Simulation summary

We ran r2SCAN+rVV10 on the (112̄0) facet of trigonal RuRhCoAl₃ intermetallic [P3m1] (slab thickness = 6.2 Å) and found that its E_vac − EF is 4.83 eV.
When Ti substituting for V (13-fold site) in a sheet of V3S2 (16.7% Ti) is calculated with HSEsol (remark: doubtful), the E_vac − EF is 4.28 eV.
We ran r2SCAN+rVV10 on Mg2SbAsSe6 [R3] (remark: doubtful: it includes the strain energy of another functional's geometry) and found that its mixing energy relative to MgSbSe₃ and MgAsSe₃ in the R3̄ structure is 2.246 meV/atom.
When the (100) surface of MoNi5 [Cmmm] (5.3 Å film) is calculated with HSE06 hybrid DFT (remark: doubtful: it includes the strain energy of another functional's geometry), the surface energy γ is 2.62 J m-2.
We ran MS-PBEl on V_{P}⁰ (site 4 of 4) in tetragonal ordered In₀.₅Ga₀.₅P [P4̄m2] (supercell of 32 atoms) (remark: doubtful: the cell, or its vacuum, may be too small for this result) and found that its computed largest eigenvalue gap in the neighborhood of the Fermi level is 0.416 eV and its computed HOMO-LUMO gap is 0.000 eV. When In0.5Ga0.5P (phase not stated) is measured, the band gap is 1.83 eV (p-type).
When the (100) surface of MnFe2Pt [I4/mmm] (3.6 Å film) is calculated with PBEsol+SOC (remark: not the ground state), the E_vac − EF is 4.29 eV.
When Cd_{Ga} in orthorhombic scandium zinc gallium oxide ScZnGaO₄ [Imma] (substituted fraction x = 1/4) is calculated with HSE06 hybrid DFT (remark: doubtful: it includes the strain energy of another functional's geometry), the energy of substitution is 4.60 eV.
We ran BLYP on the (0001) facet of rhombohedral Nb₂Co₃Zn₂ intermetallic [R3̄m] (slab thickness = 6.3 Å) and found that its magnetization M is 0.00 μB per atom.
When C substituting for N (site 3 of 3) in Ga2NAs [Pm] (1 in 6) is calculated with DFT-LDA (remark: doubtful: it includes the strain energy of another functional's geometry), the energy of substitution is 1.87 eV.
When the (100) surface of SrO2 [Cmcm] (7.7 Å film) is calculated with HSE12, the computed electronic band gap is 4.33 eV.
We ran DFT (PBEsol) on cubic Cs₂GeBr₆(1 1 1) [Fm3̄m] (slab thickness = 12.3 Å) and found that its EA is 5.01 eV.
We ran vdW-DF2 on N_{S} (next to 3 Ge) in monoclinic SnGe₆S₃Te₄ [Cm] (substituted fraction x = 1/6) (remark: doubtful: it includes the strain energy of another functional's geometry) and found that its energy of substitution is 2.09 eV.
We ran DFT (PBEsol) on the (1 1 0) facet of cubic HfNbMn₂ intermetallic [Fm3̄m] (slab thickness = 6.5 Å) and found that its magnetization M is 0.62 μB per atom.
We ran rVV10 on a sheet of monoclinic Hf₂VS₃Se₃ [Cm] (1-layer-thick film) and found that its magnetization M is 0.12 μB per atom.
When Fe2PdAl2B2 [Cmmm] is calculated with HSE06 hybrid DFT, the N(E) within ~0.4 eV of EF is 0.203 states/eV per atom, the degree of spin polarisation around EF is -10.88 % and the maximum site-projected spin moment is 2.022 Bohr magnetons.
When orthorhombic francium yttrium fluoride FrY₂F₇ [Cmmm] is calculated with DD-RSH-CAM, the computed largest eigenvalue gap in the neighborhood of the Fermi level is 11.99 eV and the computed HOMO-LUMO gap is 11.99 eV.
We ran r2SCAN meta-GGA on triclinic palladium silver gallium fluoride PdAg₂GaF₆(1 1 0) [P1̄] (slab thickness = 12.9 Å) (remark: doubtful: the cells may differ in a second way, such as a distortion that only some of them made, so their differences needn't come from the stated change) and found that its E_vac − EF is 6.27 eV.
We ran PBEsol+SOC on cubic PuO₂ (plutonia) [Fm3̄m] and found that its maximum site-projected spin moment is 3.842 Bohr magnetons and its maximum magnitude of the site-projected orbital moment is 2.396 Bohr magnetons.
When trigonal MgZn₅S₅Se [P3m1] is calculated with HSE06 hybrid DFT, the computed largest eigenvalue gap in the neighborhood of the Fermi level is 2.796 eV and the computed HOMO-LUMO gap is 2.796 eV.
We ran PET-OMat-S (machine-learned potential) on Re_{Pt} in L12 TiPt₃ (substituted fraction x = 1/24) and found that its energy of substitution is 0.89 eV.
We ran DFT-LDA on the (1 0 0) facet of tetragonal Hf₂WGa₂ intermetallic [P4/mbm] (slab thickness = 6.9 Å) and found that its N(E) within ~0.2 eV of EF is 0.757 states/eV per atom.
We ran MS1 on triclinic Ga₂Al₂S₂Te₃Se [P1] and found that its direction-averaged hole mass mh (harmonic mean) is 0.550 mₑ.
When monoclinic Ag₂HfS₂Te [C2/m] is calculated with r2SCAN meta-GGA, the direction-averaged hole mass mh (harmonic mean) is 0.360 mₑ.
We ran DFT (PBEsol) on a (110) film of PdAu₈ intermetallic (~12 Å thick ({100} of the parent cubic lattice), outermost Au replaced by Cu) and found that its computed electronic band gap is 0.00 eV.